Formula & Space group & Functional & Remark & Mean magnitude of the group velocity on the Fermi surface [10⁵ m/s] \\
\hline
CuRuZn2 & R-3m & r²SCAN+D3(BJ) & - & 4.905 \\
CaNiSrZn & R3m & AM05 & doubtful & 4.307 \\
CaLa & P4/nmm & MS-B86bl & doubtful & 3.019 \\
tantalum monoboride & Cmcm & DFT (LDA) & doubtful & 6.025 \\